Calculated properties

[TASK on r2SCAN geometries] Ce-doped β-Ga2O3 (C2/m, 4.17% of Ga sites substituted, 1.6×10²¹ cm⁻³), neutral dopant in a periodic supercell, site coordinated by 6 O, undoped r2SCAN lattice parameters, Cs site symmetry, without SOC (remark: not checked against measurements; dopant states pin the Fermi level, so the carrier count is an estimate): mean energy of the lowest majority-spin Ce f level in the conduction band (above the valence band edge) = 4.53 eV, bottom of the lowest majority-spin Ce f level in the conduction band (above the valence band edge) = 4.52 eV, top of the lowest majority-spin Ce f level in the conduction band (above the valence band edge) = 4.57 eV, filling of the lowest majority-spin Ce f level in the conduction band = 83 %, share on Ce of the lowest majority-spin Ce f level in the conduction band = 97 %
[optB88-vdW//rev-vdW-DF2] CH3N(CH3)CHCN(CH3)CH3* + O* → CH3N(CH2)CHCN(CH3)CH3* + OH* on Co(0001) (remark: the same calculation in rev-vdW-DF2 missed its lab check): activation barrier with respect to the separately adsorbed reactants = 1.38 eV